DFT results

Pt/Rh(111) with an interlayer of Ni (150 °C) by RPBE harmonic vibrations → M–CO stretching frequency of atop CO 433 cm⁻¹
Pd3Au/Pd(111) under +1.5% strain at 120 °C by RPBE harmonic vibrations → M–CO stretching frequency of atop CO 432 cm⁻¹, C–O stretching wavenumber of CO adsorbed at a top site 2060 cm⁻¹
Ir/Rh(111) at +1.4% strain, 100 °C by RPBE harmonic vibrations → M–CO stretching frequency of atop CO 530 cm⁻¹, C–O stretching wavenumber of CO adsorbed at a top site 2043 cm⁻¹
Ag3Pd/Ag(111) at −1% strain, 30 °C by RPBE harmonic vibrations → M–CO stretching frequency of atop CO 402 cm⁻¹
Ag3Pd/Pt/Os(0001) at 0 °C by RPBE harmonic vibrations → M–CO stretching frequency of atop CO 425 cm⁻¹
Pt/Re/Ru(0001), 0 °C by RPBE harmonic vibrations → M–CO stretching frequency of atop CO 448 cm⁻¹
Ag3Pd/Pd(111) under +2% strain at 150 °C by RPBE harmonic vibrations → M–CO stretching frequency of atop CO 427 cm⁻¹, C–O stretching wavenumber of CO adsorbed at a top site 2033 cm⁻¹
Pd(111) (T = 50 °C) by RPBE harmonic vibrations → M–CO stretching frequency of atop CO 446 cm⁻¹, C–O stretching wavenumber of CO adsorbed at a top site 2055 cm⁻¹
Pt/Pd/Rh(111) at −1.2% strain, 150 °C by RPBE harmonic vibrations → M–CO stretching frequency of atop CO 486 cm⁻¹
Au3Ni/Re(0001) under +0.5% strain at 400 °C by RPBE harmonic vibrations → M–CO stretching frequency of atop CO 444 cm⁻¹, C–O stretching wavenumber of CO adsorbed at a top site 2025 cm⁻¹